Simulation summary

SevenNet-0 (machine-learned potential) predicts that cubic RbCdF3 (Pm-3m) has a volume of 18.3 Å³ per atom. GLLB-SC gives C4H5IN2O (P-1) (at 4 GPa) a hole mass (harmonic mean over directions) of 2.592 m_e. r2SCAN meta-GGA predicts that monoclinic CdPd5 (C2/m, no. 12) has a mean distance from the Cd site to its 12 nearest neighbours of 2.804 Å. PET-OMAD-S (machine-learned potential) gives Sr2Ca2Bi2Se (I4/mmm) a bulk modulus of 33 GPa. mBEEF predicts that orthorhombic Co4Ir2MoTa (Amm2, no. 38) has a calculated band gap of 0.00 eV. WC gives Hg5STe4 (Imm2) (remark: doubtful: it includes the strain energy of another functional's geometry) a formation energy of -0.15 eV per atom. DFT (PBEsol) predicts that monoclinic ordered Cu2In0.5Al0.5 (C2/m, no. 12) has a formation energy of -0.07 eV per atom. HSE06 hybrid DFT gives rhombohedral Mg3BeS2Se2 (R3m, no. 160) (-1.5% biaxial strain parallel to (10-10)) a lattice constant c of 38.90 Å, a density of 2.867 g/cm³, a mean distance to the nearest neighbour of 2.353 Å, a shortest distance from Mg to its first shell of neighbours of 2.414 Å, a longest distance from Mg to its first shell of neighbours of 2.528 Å and a strain normal to the (10-10) plane of 2.357 %.